Formula; Symmetry; Theory; Result
IrLa4Te3; Cmmm; r²SCAN+rVV10; stiffness coefficient c55 53.7 GPa
LaRhSn5; P4/mmm; r2SCAN; stiffness coefficient c44 12.6 GPa
Ir3PdSn4Sr2; P-4m2; r2SCAN; stiffness coefficient c44 15.0 GPa
Ba5GaSi2; I4/mcm; r2SCAN; "stiffness coefficient c12 16.8 GPa; stiffness coefficient c44 8.4 GPa"
GeNb2Ni; P2_1/m; r2SCAN; "stiffness coefficient c15 -1.2 GPa; stiffness coefficient c25 2.1 GPa"
GaTi2Zn; P4/mmm; r2SCAN; stiffness coefficient c33 197 GPa
CoMgMn3O8; Cm; r²SCAN+U; "stiffness coefficient c44 72.4 GPa; stiffness coefficient c55 50.6 GPa; stiffness coefficient c66 52.6 GPa; stiffness coefficient c15 -17.1 GPa; stiffness coefficient c25 11.6 GPa; stiffness coefficient c35 17.0 GPa"
AlC2Hf4Zn; P-6m2; r2SCAN; stiffness coefficient c44 72.9 GPa
Hf2SbZr; Cmcm; r2SCAN; stiffness coefficient c44 16.4 GPa
ZrCl (zirconium(I) chloride); P-3m1; r²SCAN+rVV10; stiffness coefficient c44 9.9 GPa
CMnO5; P1; r²SCAN+U+rVV10; "stiffness coefficient c24 -1.5 GPa; stiffness coefficient c25 1.5 GPa; stiffness coefficient c26 0.4 GPa; stiffness coefficient c34 -2.1 GPa; stiffness coefficient c35 0.1 GPa; stiffness coefficient c36 4.1 GPa"
AlInNi2Pd2Zr2; P-4m2; r2SCAN; stiffness coefficient c44 35.0 GPa
Cu3Ni4O12Zr; Im-3; r²SCAN+U; stiffness coefficient c44 74.5 GPa
Fe4Co; C2/m; r2SCAN; "stiffness coefficient c44 73.6 GPa; stiffness coefficient c35 -9.1 GPa"
MoSnTi; I4/mmm; r2SCAN; stiffness coefficient c44 42.5 GPa
Nb4VW3; Pmmm; r2SCAN; stiffness coefficient c55 41.7 GPa
CoNi; C2/m; r2SCAN; "stiffness coefficient c66 51.5 GPa; stiffness coefficient c35 -9.0 GPa"
FeMoV4; P4/mmm; r2SCAN; "stiffness coefficient c44 44.4 GPa; stiffness coefficient c66 76.4 GPa"
Mn2TiAl; Fm-3m; r2SCAN; "stiffness coefficient c11 172 GPa; stiffness coefficient c12 65.6 GPa"
BaSr4Zn; P4/mmm; r2SCAN; stiffness coefficient c11 33.2 GPa
Ba2GeSn2; C2/m; r2SCAN; stiffness coefficient c22 58.4 GPa
Mg2Ga5Al2; P-1; r2SCAN; "stiffness coefficient c15 1.0 GPa; stiffness coefficient c16 0.4 GPa"
LaPd2SbSn; P4/nmm; r2SCAN; stiffness coefficient c44 26.5 GPa
CoPd2Te4; C2/m; r2SCAN; "stiffness coefficient c25 5.1 GPa; stiffness coefficient c35 1.8 GPa"